How well do first-principles methods describe NaCeSe2 (R-3m)?

Lattice constant a: calculated: PBEsol 4.234 Å | experiment: 4.303 Å (NaFeO2 type)
Lattice constant c: calculated: PBEsol 20.58 Å | experiment: 20.76 Å (NaFeO2 type)